DFT results

1. OH-terminated amorphous SiO2 (4.1 OH nm⁻²), reaction [C2F3O2]* + Ru(EtCp)2 → EtCp* + [C2F3O2]Ru(EtCp) (Ru(EtCp)2 = bis(ethylcyclopentadienyl)ruthenium) at a full inhibitor layer of CF3COOH (bound by CF3COOH + OH* → C2O2F3* + H2O; 3.4 per nm²), 1.45 nm² supercell, gas pressure 10 Pa: transition-state theory on optB88-vdW//r2SCAN+rVV10 (remark: not checked against measurements; crowded by its periodic images; from a constrained structure, not a true saddle; one patch of a glass that a learned potential made; the slab has a lower form; with estimated vibrations) Arrhenius activation energy of the reaction from the adsorbed state (250 °C) 3.20 eV, log10 of the rate constant of the reaction from the adsorbed state in s⁻¹ (250 °C) -19.7
2. clean TiN(100), reaction Mo(C6H6)2 → C12H11Mo* + H* (by C-H scission, on the surface's metal atoms) at a full inhibitor layer of bis(dimethylamino)dimethylsilane (bound by SiMe2(NMe2)2 → SiC4H12N* + C2H6N*; 1.1 per nm²), 1.78 nm² supercell, gas pressure 10 Pa: transition-state theory on rev-vdW-DF2//r2SCAN+rVV10 (remark: not checked against measurements; from a constrained structure, not a true saddle; its electronic state is in doubt; with estimated vibrations) Arrhenius activation energy of the reaction from the adsorbed state (250 °C) 1.93 eV, log10 of the rate constant of the reaction from the adsorbed state in s⁻¹ (250 °C) -5.8
3. amorphous Si3N4 with 4.3 NH2 and 4.3 NH per nm², reaction [C4H10O3Si]H* + HfCl4 → [C4H10O3Si]HfCl3* + HCl at a full inhibitor layer of butyltrihydroxysilane (bound by Si(nBu)(OH)3 + NH2* → SiC4H11O3* + NH3; 3.4 per nm²), 1.16 nm² cell, gas at 10 Pa: transition-state theory on optB88-vdW//r2SCAN+rVV10 (remark: not checked against measurements; from a constrained structure, not a true saddle; its edge-sharing tetrahedra may be unusually reactive; one patch of a glass that a learned potential made; the slab has a lower form; the top may be a constrained point on the way into the layer; with estimated vibrations) Arrhenius activation energy of the reaction from the adsorbed state (250 °C) 0.50 eV, log10 of the rate constant of the reaction from the adsorbed state in s⁻¹ (250 °C) 9.6, log10 of the reaction probability per collision (250 °C) -0.7
4. amorphous HfO2 with 6.7 OH per nm², reaction O-H* + MoCl5 → O-MoCl4* + HCl at a full inhibitor layer of butylphosphonic acid (bound by BuPO3H2 + OH* → PC4H10O3* + H2O; 3.3 per nm²), less one molecule per cell,, 1.19 nm² cell, gas at 10 Pa: transition-state theory on HSE06-D3(BJ)//r2SCAN+rVV10 (remark: not checked against measurements; from a constrained structure, not a true saddle; one patch of a glass that a learned potential made; with estimated vibrations) Arrhenius activation energy of the reaction from the adsorbed state (400 °C) 0.46 eV, log10 of the rate constant of the reaction from the adsorbed state in s⁻¹ (400 °C) 9.8, log10 of the reaction probability per collision (400 °C) 0.0
5. amorphous Al2O3 with 7.2 OH per nm², reaction [C2H5S]* + Mo(CO)6 → [C2H5S]Mo(CO)5* + CO at a full inhibitor layer of ethanethiol (bound by EtSH + OH* → C2H5S* + H2O; 4.5 per nm²), less one molecule per cell,, 1.11 nm² cell, gas at 10 Pa: transition-state theory on rev-vdW-DF2//r2SCAN+rVV10 (remark: not checked against measurements; one patch of a glass that a learned potential made; the slab has a lower form; with estimated vibrations) Arrhenius activation energy of the reaction from the adsorbed state (250 °C) 1.31 eV, log10 of the rate constant of the reaction from the adsorbed state in s⁻¹ (250 °C) 0.0, log10 of the reverse rate constant in s⁻¹ (250 °C) 6.4, log10 of the reaction probability per collision (250 °C) -12.0
6. bare W(110) surface, reaction HfCl4 → HfCl3* + Cl* at a full inhibitor layer of CF3COOH (bound by CF3COOH → C2OF3* + O* + ½ H2; 3.4 per nm²), 1.48 nm² supercell, gas pressure 10 Pa: transition-state theory on rev-vdW-DF2//r2SCAN+rVV10 (remark: not checked against measurements; from a constrained structure, not a true saddle; with estimated vibrations) Arrhenius activation energy of the reaction from the adsorbed state (250 °C) 0.07 eV, log10 of the rate constant of the reaction from the adsorbed state in s⁻¹ (250 °C) 12.4, log10 of the reverse rate constant in s⁻¹ (250 °C) 8.3, log10 of the forward rate per site in s⁻¹, ignoring the reverse reaction (250 °C) 4.1
7. bare Ru(0001) surface, reaction [C4H7O]* + Ru(PhEt)(Et-chd) → [C4H7O]Ru(PhEt)* + Et-chd (Ru(PhEt)(Et-chd) = (1-ethyl-1,4-cyclohexadiene)(ethylbenzene)ruthenium) at a full inhibitor layer of butanal (bound by butanal → C4H7O* + ½ H2; 3.8 per nm²), 1.57 nm² supercell, gas pressure 10 Pa: transition-state theory on r2SCAN+rVV10 (remark: not checked against measurements; from a constrained structure, not a true saddle; with estimated vibrations) Arrhenius activation energy of the reaction from the adsorbed state (250 °C) 2.10 eV, log10 of the prefactor of the reaction from the adsorbed state in s⁻¹ (250 °C) 15.0, log10 of the rate constant of the reaction from the adsorbed state in s⁻¹ (250 °C) -5.2, log10 of the reaction probability per collision (250 °C) -16.6